Simulation summary

Within G₀W₀@r²SCAN, lithium platinate (Li2PtO3) [C2/m, no. 12] is found to have an excess of the least direct gap over the band gap by G0W0 from r2SCAN of 0.02 eV.